Computed values

1. monoclinic zirconium oxide, Zr self-interstitial (Zr_i), charge +3, spin 1/2, about C1 symmetry, nucleus: Zr with 7 O at 2.01 to 2.26 Å, 2.96 Å from the atom with the most spin: PBEsol on HSE06 geometries (remark: not checked against measurements) quadrupole interaction constant eQV_zz/h for zirconium-91 -32.4 MHz
2. HfZrO4 (HZO) (Pc, #7), F–vacancy defect pair (F_O–V_O), polar orthorhombic phase, Hf and Zr in alternate (001) planes, charge 0, spin 1/2, on the O site with 2 Hf and 1 Zr at a mean 2.11 Å and the O site with 2 Hf and 2 Zr at a mean 2.19 Å, about C1 symmetry, nucleus: Zr with 7 O at 2.03 to 2.30 Å, 3.56 Å from the atom with the most spin: r2SCAN on HSE06 geometries (remark: not checked against measurements) quadrupole interaction constant eQV_zz/h for zirconium-91 23.5 MHz